Calculated properties

We ran r²SCAN on HSE06 geometries on N on O's site next to Si on Al's site in alpha-Al2O3 in R-3c (charge -1, spin 1/2, about C1 symmetry, nucleus: O with 3 Al at 1.79 to 1.91 Å, 2.37 Å from the atom with the most spin) (remark: this charge is never the stable one) and found that its ¹⁷O NQCC is 2.57 MHz and its net spin within the atom's Voronoi cell is 0.072 electrons.
We ran r²SCAN on HSE06 geometries on the Sc_Hf-Ta_Hf associate in ferroelectric orthorhombic hafnium(IV) oxide (charge +1, spin 1/2, about C1 symmetry, nucleus: O with 3 Hf at 2.04 to 2.15 Å, 2.75 Å from the atom with the most spin) (remark: the electron may be partly the host's own) and found that its ¹⁷O NQCC is 2.19 MHz and its net spin within the atom's Voronoi cell is 0.028 electrons.
When the N_O-Si_Hf associate in hafnium zirconate in Pc, No. 7 (polar orthorhombic phase, Hf and Zr in alternate (001) planes, charge 0, spin 1/2, on the O site with 2 Hf and 1 Zr at a mean 2.11 Å, about C1 symmetry, nucleus: O with 2 Zr at 2.11 to 2.34 Å and 2 Hf at 2.15 to 2.22 Å, 2.9 Å from the atom with the most spin) is calculated with r²SCAN on HSE06 geometries (remark: this charge is never the stable one), the ¹⁷O NQCC is -1.58 MHz and the net spin within the atom's Voronoi cell is 0.017 electrons.